{"compound": "orthorhombic InVO4", "method": "SCAN", "remark": "doubtful: it includes the strain energy of another functional's geometry", "formation energy per atom [eV/atom]": -2.29}
{"compound": "InB4P5", "space_group": "R3m", "method": "PET-OMat-S (machine-learned potential)", "formation energy per atom [eV/atom]": -0.20}
{"compound": "K3HF2", "space_group": "P-3m1", "method": "PBEsol", "formation energy per atom [eV/atom]": -1.89}
{"compound": "GeNi3Si2", "space_group": "P4mm", "method": "mBEEF", "formation energy per atom [eV/atom]": -0.18}